Computed values

Formula & System & Theory & Remark & log₁₀ of the net reaction rate per surface site (s⁻¹) at 150 °C, side reactions ignored & log₁₀ of the net reaction rate per surface site (s⁻¹) at 250 °C, side reactions ignored & log₁₀ of the net reaction rate per surface site (s⁻¹) at 350 °C, side reactions ignored & log₁₀ of the net reaction rate per surface site (s⁻¹) at 450 °C, side reactions ignored \\
\hline
amorphous HfO2 film surface with an areal OH density of 6.7/nm² & reaction Hf(NEtMe)4 → HfC12H32N4(H)* (in which the surface's O-H bond parts, with what it took from the surface in brackets; Hf(NEtMe)4 = tetrakis(ethylmethylamido)hafnium), supercell area 1.19 nm², p_gas = 10 Pa & transition-state theory on HSE06-D3(BJ)//r2SCAN+rVV10 & r2SCAN+rVV10 missed its lab check on sticking probabilities; crowded by its periodic images; includes a rearrangement of the surface; one patch of a glass that a learned potential made; the product can fall back, so it assumes a further step that takes 1 s; with estimated vibrations & 4.1 & 4.1 & 3.9 & 1.6 \\